Formula	Space group	Theory	Result
MoFe	R3̄m	r2SCAN meta-GGA	magnetic moment 0.0 Bohr magnetons per atom
Sc₂Nb₄Si₃C₃	C2/c	r2SCAN meta-GGA	atomic volume 14 Å³ per atom
Y₂MoO₄(SeO₃)₂	P1̄	r2SCAN meta-GGA	Y 4d orbital occupancy per atom 1.1; centroid of the occupied Y 4d PDOS (E_VBM = 0) -3.53 eV; Mo 4d orbital occupancy per atom 3.4; centroid of the occupied Mo 4d PDOS (E_VBM = 0) -4.41 eV; Se 4p orbital occupancy per atom 2.1; centroid of the occupied Se 4p PDOS (E_VBM = 0) -4.93 eV
NbNi₂Pt₈	C2/m	r2SCAN meta-GGA	Ni–Pt nearest-neighbor distance 2.64 Å; shortest Pt–Pt bond length 2.70 Å; Nb–Pt nearest-neighbor distance 2.73 Å
LiBaPt₂Sn₂	P3̄m1	r2SCAN meta-GGA	real part of the relative permittivity at 633 nm -1.4; imaginary permittivity ε″ at 633 nm 12
C16H14N4S2	Pc	r2SCAN+rVV10	C 2p orbital occupancy per atom 2.7; centroid of the occupied C 2p PDOS (E_VBM = 0) -4.95 eV; H 1s orbital occupancy per atom 0.7; centroid of the occupied H 1s PDOS (E_VBM = 0) -5.73 eV; N 2p orbital occupancy per atom 3.6; centroid of the occupied N 2p PDOS (E_VBM = 0) -3.66 eV
CaPdGa₂Ge	Imm2	r2SCAN meta-GGA	zz component of the Ca electric-field-gradient tensor in its principal axis system 0.41 ×10²¹ V/m²; (Vxx − Vyy)/Vzz at the Ca site 0.10; magnitude of e²qQ/h at the Ca site 0.406 MHz; highest NQR transition frequency for Ca 0.087 MHz; zz component of the Pd electric-field-gradient tensor in its principal axis system 2.98 ×10²¹ V/m²; (Vxx − Vyy)/Vzz at the Pd site 0.12
Na4La2Br9	P-3c1	r2SCAN+rVV10	absolute difference between majority- and minority-spin VBM energies 3.55 eV; energy of the other spin channel's band edge above the conduction band minimum 0.04 eV